Computed values

* L10 PtV, absolute temperature 300 K: DFT (r2SCAN) heat-carrier mean free path (median) 31 nm, median phonon group velocity (heat-carrying modes) 2.6 km/s, median phonon lifetime (heat-carrying modes) 12 ps